Within Boltzmann equation in r²SCAN, with Ga's mass set to 27, GaSiO3 (P-31m) (temperature: 600, mass of: Ga, mass: 27.0) is found to have a share of the lattice thermal conductivity that is tunnelling between modes at 600 K by the Boltzmann equation in r2SCAN, with one element's mass changed of 3.31 %, a share of the heat-carrying phonons' scattering that is by four-phonon collisions at 600 K by the Boltzmann equation in r2SCAN, with one element's mass changed of 4.5 %, a free path beyond which half of the heat is carried at 600 K by the Boltzmann equation in r2SCAN, with one element's mass changed of 66.6 nm, a lattice thermal conductivity along a at 600 K by the Boltzmann equation in r2SCAN, with one element's mass changed of 29.93 W/(m K), a lattice thermal conductivity along b at 600 K by the Boltzmann equation in r2SCAN, with one element's mass changed of 29.93 W/(m K) and a lattice thermal conductivity along c at 600 K by the Boltzmann equation in r2SCAN, with one element's mass changed of 13.14 W/(m K).